Q: What does HSE give for Sn substituting for Si (site 4 of 4) in WSi4C5 (R3m) (1 in 16) (remark: doubtful: the cells may differ in a second way, such as a distortion that only some of them made, so their differences needn't come from the stated change)?
A: The substitution energy is 2.93 eV.